Computed values

TaTiSi4 [F222, No. 22], superlattice, 1/1 stacking by DFT (r2SCAN) -> mean distance from Ta to its 10 nearest neighbours 2.693 Å